r2SCAN shifted to the HSE06 gap run on SrEuHf₂O₆ (Cmmm) finished: refractive index for 589 nm light polarised parallel to the a-axis = 2.09, refractive index at 589 nm for light polarized along b = 2.09, refractive index for 589 nm light polarised parallel to the c-axis = 2.10
r2SCAN+rVV10 shifted to the HSE06 gap run on Cs3Tb2YTe6 (C2/m) finished: refractive index n for 589 nm light polarised normal to (001) = 2.61, refractive index for 589 nm light polarised parallel to the a-axis = 2.82, refractive index at 589 nm for light polarized along b = 2.82